Formula; Symmetry; Case; Functional; Remark; Result
braggite PdPt3S4; -; Bi atom occupying a S lattice site, 1/16 substitution; r2SCAN+SOC; -; "calculated maximum bandgap in the neighbourhood of the Fermi energy 0.260 eV; calculated energy separation between the highest filled and lowest empty states 0.000 eV"
Ba4SrB3N6; Im-3m; neutral O at an interstitial site, vs. pure elements, 28 atoms/cell; MACE-MPA-0 (machine-learned potential); doubtful; formation enthalpy -2.83 eV